When Ba3MgSe4 in Pm-3m is calculated with BLYP (remark: doubtful: it includes the strain energy of another functional's geometry), the formation energy is -1.94 eV/atom. When AlAg8 in #139 is calculated with SevenNet-l3i5 (machine-learned potential), the formation energy is -0.03 eV/atom. When Al2CuTi3 in #156 is calculated with PET-OMAD-S (machine-learned potential), the formation energy is -0.06 eV/atom. When InAl2NAs2 in P3m1 is calculated with SCAN (remark: doubtful: it includes the strain energy of another functional's geometry), the formation energy is -0.34 eV/atom.